Simulation summary

[r2SCAN+rVV10] stannite-type Cu2HgSnS4: calculated density = 5.67 g/cm^3, energy relative to the most stable decomposition products = 10 meV per atom, crystal binding energy relative to isolated atoms = 3.48 eV atom⁻¹, DOS at E_F = 0.00 per eV per atom; vs measured: density 5.66 g/cm³ (tetragonal, calculated from X-ray cell)
[DFT (r2SCAN)] Mn6CuGeN2 (space group P4/mmm): calculated density = 6.56 g/cm^3, energy relative to the most stable decomposition products = 27 meV per atom, crystal binding energy relative to isolated atoms = 4.02 eV atom⁻¹, DOS at E_F = 0.51 per eV per atom
[DFT (r2SCAN)] Sc2SbSe (space group Pnma): calculated density = 5.16 g/cm^3, energy relative to the most stable decomposition products = -15 meV per atom, crystal binding energy relative to isolated atoms = 4.78 eV atom⁻¹, DOS at E_F = 0.43 per eV per atom
[r2SCANh] thallium lutetium tantalum oxide (TlLu7Ta8O32) (space group C2): calculated density = 9.57 g/cm^3, energy relative to the most stable decomposition products = 4 meV per atom
[DFT (r2SCAN)] yttrium zirconium nitride (YZr2N3) (space group Immm): calculated density = 6.79 g/cm^3, energy relative to the most stable decomposition products = 31 meV per atom, crystal binding energy relative to isolated atoms = 6.91 eV atom⁻¹, DOS at E_F = 0.27 per eV per atom
[r2SCAN+rVV10] AgGe2Te3 (space group P-3m1): calculated density = 6.97 g/cm^3, energy relative to the most stable decomposition products = 21 meV per atom, crystal binding energy relative to isolated atoms = 3.16 eV atom⁻¹, DOS at E_F = 0.36 per eV per atom
[DFT (r2SCAN)] SrZrO3 (strontium zirconate) (space group Cmcm): calculated density = 5.41 g/cm^3, energy relative to the most stable decomposition products = 7 meV per atom, crystal binding energy relative to isolated atoms = 6.79 eV atom⁻¹; vs measured: SrZrO3 (Pnma): density 5.48 g/cm³
[DFT (r2SCAN)] SrHfGeO5 (space group C2/c): calculated density = 6.22 g/cm^3, energy relative to the most stable decomposition products = -16 meV per atom, crystal binding energy relative to isolated atoms = 6.30 eV atom⁻¹
[DFT (r2SCAN)] CaV2O6 (space group C2/m): calculated density = 3.10 g/cm^3, energy relative to the most stable decomposition products = -15 meV per atom, crystal binding energy relative to isolated atoms = 5.97 eV atom⁻¹
[DFT (r2SCAN)] thorium hafnium nitride (ThHfN2) (space group R-3m): calculated density = 12.95 g/cm^3, energy relative to the most stable decomposition products = 22 meV per atom, crystal binding energy relative to isolated atoms = 7.27 eV atom⁻¹, DOS at E_F = 0.26 per eV per atom
[DFT (r2SCAN)] LiAg7(P2O7)4 (space group C2): calculated density = 4.43 g/cm^3, energy relative to the most stable decomposition products = 23 meV per atom, crystal binding energy relative to isolated atoms = 4.55 eV atom⁻¹
[DFT (r2SCAN)] NbFeAl (space group Amm2): calculated density = 6.70 g/cm^3, energy relative to the most stable decomposition products = 3 meV per atom, crystal binding energy relative to isolated atoms = 5.20 eV atom⁻¹, DOS at E_F = 0.57 per eV per atom
[DFT (r2SCAN)] lanthanum gallium telluride (LaGaTe2) (space group R-3m): calculated density = 5.54 g/cm^3, energy relative to the most stable decomposition products = 143 meV per atom, crystal binding energy relative to isolated atoms = 3.97 eV atom⁻¹
[r2SCAN+rVV10] calcium gold antimonide (Ca5Au2Sb) (space group I4/mcm): calculated density = 5.23 g/cm^3, energy relative to the most stable decomposition products = 26 meV per atom, crystal binding energy relative to isolated atoms = 3.51 eV atom⁻¹, DOS at E_F = 0.49 per eV per atom
[r2SCAN+rVV10] CuIn31Te16S32 (space group Cm), without spin polarization: calculated density = 4.52 g/cm^3, crystal binding energy relative to isolated atoms = 3.39 eV atom⁻¹
[DFT (r2SCAN)] ordered BeSe0.5S0.5 (space group P-4m2): calculated density = 3.40 g/cm^3, energy relative to the most stable decomposition products = 16 meV per atom, crystal binding energy relative to isolated atoms = 4.33 eV atom⁻¹
[DFT (r2SCAN)] LaNd2Co intermetallic (space group Pnma): calculated density = 6.96 g/cm^3, energy relative to the most stable decomposition products = 20 meV per atom, DOS at E_F = 0.79 per eV per atom
[DFT (r2SCAN)] SrRh2Al3 intermetallic (space group Cmcm): calculated density = 5.48 g/cm^3, energy relative to the most stable decomposition products = 41 meV per atom, crystal binding energy relative to isolated atoms = 4.73 eV atom⁻¹, DOS at E_F = 0.36 per eV per atom
[DFT (r2SCAN)] calcium platinum antimonide (CaPtSb) (space group Pnma): calculated density = 8.85 g/cm^3, energy relative to the most stable decomposition products = -77 meV per atom, crystal binding energy relative to isolated atoms = 4.52 eV atom⁻¹, DOS at E_F = 0.42 per eV per atom
[DFT (r2SCAN)] Co5Ga intermetallic (space group C2/m): calculated density = 8.94 g/cm^3, crystal binding energy relative to isolated atoms = 4.41 eV atom⁻¹, DOS at E_F = 0.70 per eV per atom
[DFT (r2SCAN)] LiAg3Au3 (space group P63/m): calculated density = 12.88 g/cm^3, energy relative to the most stable decomposition products = 15 meV per atom, crystal binding energy relative to isolated atoms = 3.12 eV atom⁻¹, DOS at E_F = 0.27 per eV per atom
[r2SCAN+U] ZnMnGe2O6 (space group C2/c): calculated density = 4.87 g/cm^3, energy relative to the most stable decomposition products = 21 meV per atom
[DFT (r2SCAN)] Ti4MoBC4 (space group I4/m): calculated density = 5.58 g/cm^3, crystal binding energy relative to isolated atoms = 6.89 eV atom⁻¹, DOS at E_F = 0.286 per eV per atom
[DFT (r2SCAN)] Hf3Pd3Al2 intermetallic (space group Cmcm): calculated density = 10.65 g/cm^3, energy relative to the most stable decomposition products = 113 meV per atom, crystal binding energy relative to isolated atoms = 5.49 eV atom⁻¹, DOS at E_F = 0.70 per eV per atom
[DFT (r2SCAN)] scandium titanium oxide (Sc3TiO6) (space group Ia-3): calculated density = 3.98 g/cm^3, energy relative to the most stable decomposition products = 15 meV per atom, crystal binding energy relative to isolated atoms = 7.05 eV atom⁻¹
[DFT (r2SCAN)] MoNi3 intermetallic (space group Pmmn): calculated density = 9.79 g/cm^3, energy relative to the most stable decomposition products = -15 meV per atom, crystal binding energy relative to isolated atoms = 4.95 eV atom⁻¹, DOS at E_F = 0.75 per eV per atom
[DFT (r2SCAN)] Cu8Al intermetallic (space group I4/mmm): calculated density = 8.43 g/cm^3, energy relative to the most stable decomposition products = 6 meV per atom, crystal binding energy relative to isolated atoms = 3.95 eV atom⁻¹, DOS at E_F = 0.30 per eV per atom
[r2SCAN+rVV10] CaAlBi (space group I4/mmm): calculated density = 5.76 g/cm^3, energy relative to the most stable decomposition products = 234 meV per atom, crystal binding energy relative to isolated atoms = 3.25 eV atom⁻¹, DOS at E_F = 0.46 per eV per atom
[DFT (r2SCAN)] CaSnO3 (space group R-3): calculated density = 5.14 g/cm^3, energy relative to the most stable decomposition products = 13 meV per atom, crystal binding energy relative to isolated atoms = 5.26 eV atom⁻¹; vs measured: CaSnO3 (perovskite type, Pnma): density 5.572 g/cm³ (X-ray cell volume)
[r2SCAN+U] sodium chromium tungsten oxide (NaCrW2O8) (space group P2/c): calculated density = 6.81 g/cm^3, energy relative to the most stable decomposition products = -8 meV per atom
[DFT (r2SCAN)] cesium bismuth selenide (CsBi4Se7) (space group C2/m): calculated density = 6.07 g/cm^3, energy relative to the most stable decomposition products = 17 meV per atom, crystal binding energy relative to isolated atoms = 2.87 eV atom⁻¹
[DFT (r2SCAN)] TiGeSe (space group P4/nmm): calculated density = 6.47 g/cm^3, energy relative to the most stable decomposition products = 52 meV per atom, crystal binding energy relative to isolated atoms = 4.55 eV atom⁻¹, DOS at E_F = 0.24 per eV per atom